Computed values

Pb₂CdI₆ in P3̄1m was studied in PET-OMAD-S+D3(BJ) (machine-learned potential), where its polycrystalline shear modulus in the Voigt-Reuss-Hill approximation equals 7.68 GPa, its modulus of elasticity (Hill average) equals 20.29 GPa, its elastic stiffness coefficient c11 equals 30.99 GPa, its elastic stiffness coefficient c12 equals 11.83 GPa, its elastic stiffness coefficient c13 equals 13.86 GPa and its elastic stiffness coefficient c33 equals 28.34 GPa.
Within HSE06, a (112̄0) slab of UBi₂O₆ in P3̄m1 (thickness t = 3.9 Å) is found to have a surface energy γ of 0.11 J/m².